Computed values

LAK on r²SCAN geometries gives an O atom (bonded to 1 In and 2 Ga at 1.90 to 2.13 Å) in low-density a-InGaZnO4 (ρ = 5.24 g/cm³) (quenched, defect-free, sample ID 8) (remark: such values missed their lab check; a learned potential made the glass) a NQCC C_Q for ¹⁷O of 5.72 MHz.